DFT results

Calculations on F on O's site next to F on O's site in alpha-Al2O3 in R-3c (charge -1, spin 1/2, about C1 symmetry, nucleus: F with 3 Al at 1.83 to 2.11 Å and 1 F at 2.06 Å, part of the defect, 3.01 Å from the atom with the most spin) with HSE (remark: this charge is never the stable one) yield a Voronoi spin population of the atom of 0.000 electrons.

With r²SCAN, we obtain for an O atom (bonded to 1 In and 2 Ga; 2.75 Å from the defect) at an O vacancy holding one H (charge +1; as H on metal; the missing O was bonded to 3 Ga; nearest metals Ga at 1.9 Å, Ga at 2.3 Å, Ga at 2.7 Å, Ga at 2.9 Å and Ga at 2.9 Å) in non-crystalline In-Ga oxide of metal composition In:Ga = 1:2 (remark: such values missed their lab check; a learned potential made the glass) a C_Q(¹⁷O) of 5.32 MHz and an electric field gradient asymmetry parameter of 0.41.